DFT results

[r2SCAN] In3Sr2N2 [No. 10]: ΔH_f = -0.53 eV per atom
[r2SCAN] InScN2 [No. 141]: calculated min. direct gap = 2.18 eV
[r2SCAN+rVV10] NiAgPS4 [No. 1]: net magnetization = 0.00 Bohr magnetons per atom
[r2SCAN+rVV10] Bi4Al3Ta3 [No. 220]: largest atomic magnetic moment = 0.39 μB, μ_0M = 0.08 T, magnitude of the spin polarisation P at the Fermi energy = 4 %, lowest energy among non-FM spin configurations, referenced to FM = 7 meV per magnetic atom
[r2SCAN] TaZn [P4/nmm]: mass density = 12.82 g/cm³, signed distance to the hull of all other phases (positive above) = 124 meV/atom, E_coh per atom = 4.74 eV per atom, DOS(E_F) = 0.44 per eV per atom
[r2SCAN] YAu3O6 [C2/m]: V/N = 14.1 A^3/atom
[HSE06 fit to orders, Monte Carlo] Fe2PbO4 [No. 1], transition: Curie: Curie temperature from HSE06 energy mapping = 737 K; vs measured: Fe2PbO4 (phase not stated): Curie temperature = 708 K (sample a)
[r2SCAN] Mg-Tschermak orthopyroxene (Al2MgSiO6): V/N = 10.0 A^3/atom
[r2SCAN+rVV10] Zn2HgMgTe4 [No. 121]: V/N = 30.9 A^3/atom
[r2SCAN+U] SrTiO2 [P4/nmm]: V/N = 14.7 A^3/atom
[r2SCAN+U] Ti3Fe8O18 [No. 8]: ΔH_f = -2.10 eV per atom
[r2SCAN] Ga3Pd4Y [No. 194]: net magnetization = 0.00 Bohr magnetons per atom
[r2SCAN] AgPd2S3 [P-3m1]: net magnetization = 0.00 Bohr magnetons per atom
[a learned potential, on a structure that the potential relaxed and DFT didn't] CoZrB2 [No. 62]: MLIP-relaxed volume (no DFT relaxation) = 10.32 A^3/atom, E_f (MLIP energy and geometry, not DFT-relaxed) = -0.666 eV per atom, MLIP energy above competing phases (MLIP-relaxed structure, no DFT relaxation) = 146 meV/atom
[r2SCAN+rVV10] Fr4RaSr2CaBi4 [Pmn21]: V/N = 46.7 A^3/atom
[r2SCAN+U+rVV10] Mn2Fe2O5 [P3m1]: largest atomic magnetic moment = 4.09 μB, μ_0M = 0.00 T, lowest energy among non-FM spin configurations, referenced to FM = -174 meV per magnetic atom